Simulation summary

Compound; Space group; System; Functional; WF [eV]
ZrNi2Al5 (114); I4/mmm; terminated by 2 Al over Ni; r2SCAN meta-GGA; 4.49
tetragonal spinel copper manganite (001); -; terminated by half a plane of Cu over 2 O; r2SCAN meta-GGA; 4.66
ScGa2 (110); Cmmm; terminated by half a plane of Ga over Ga and Sc; r2SCAN meta-GGA; 4.33
LaRuSi3 (100); I4mm; terminated by LaRuSi3 over LaRuSi3; r2SCAN meta-GGA; 3.97
Y6Bi5Se; C2/m; (010) surface, ending in Y2Bi2 over Y2BiSe; r2SCAN+rVV10; 3.88
Heusler Co2TiGa (100); -; terminated by half a plane of Co over TiGa; r2SCAN meta-GGA; 4.21
NdNi2In (101); Pmma; terminated by Ni over In; r2SCAN meta-GGA; 4.21
ScMnFe (101); Imma; terminated by Sc over Mn; r2SCAN meta-GGA; 3.66
Zr3Zn3C (111); Fd-3m; terminated by Zn3C over Zn; r2SCAN meta-GGA; 4.56
RhPt4 (121); I4/m; terminated by RhPt4 over RhPt4; r2SCAN meta-GGA; 5.58
LaB2C2; P4/mbm; (001) surface, ending in half a plane of La over B2C2; r2SCAN meta-GGA; 2.52
HfNiCuIn; F-43m; (111) surface, ending in half a plane of In over Ni; r2SCAN meta-GGA; 4.58
Ba2MnZn2As2O2 (101); I4/mmm; terminated by As over Zn; r2SCAN meta-GGA; 2.65
L10 FeNi (100); P4/mmm; terminated by Fe over Ni; r2SCAN meta-GGA; 3.87
ZrFe4Al8 (100); I4/mmm; terminated by Al over Al and 4 Fe; r2SCAN meta-GGA; 4.40
ZrAuZnSn (111); Pmmm; terminated by ZrAuZnSn over ZrAuZnSn; r2SCAN meta-GGA; 4.14
LaY2Ni4Zn2; C2/m; (20-1) surface, ending in half a plane of La over Y; r2SCAN meta-GGA; 2.64
MgZnRhO4 (101); Imma; terminated by Zn over 4 O; r2SCAN meta-GGA; 6.06
DyFe2Ge2 (001); I4/mmm; terminated by Ge over 2 Fe; r2SCAN meta-GGA; 4.59
Rh3Ga5 (001); P-1; terminated by half a plane of Ga over RhGa; r2SCAN meta-GGA; 4.58
La5B2N6 (311); C2/m; terminated by LaB over N; r2SCAN meta-GGA; 1.64
ScPtZn (130); Cmcm; terminated by Pt over Sc; r2SCAN meta-GGA; 3.81
BaV8O16 (010); P-1; terminated by 2 O over 2 V; r2SCAN meta-GGA; 5.71
MgCu4In (100); F-43m; terminated by 2 Cu over In; r2SCAN meta-GGA; 4.38
CaYPt4Si4 (001); P4mm; terminated by Si over 2 Pt, Si and Y; r2SCAN meta-GGA; 4.60
Fe6AlSi (001); P4/mmm; terminated by 2 Fe over FeAl; r2SCAN meta-GGA; 4.66
Ti10Si7 (0001); P-31m; terminated by 2 Ti over 3 Ti; r2SCAN meta-GGA; 3.20
Rh3ZnIn3 (01-12); R-3m; terminated by half a plane of Rh2In2 over RhZnIn; r2SCAN meta-GGA; 4.51
La2PS; P4/mmm; (001) surface, ending in LaS over LaP; r2SCAN+rVV10; 2.14
CaPt2Al2 (101); I4/mmm; terminated by Ca over Al; r2SCAN meta-GGA; 2.60
LuNiGa4 (112); Cmcm; terminated by Ga over Ni; r2SCAN meta-GGA; 4.30
filled skutterudite LaRu4As12 (100); -; terminated by 4 As over 4 Ru; r2SCAN meta-GGA; 4.83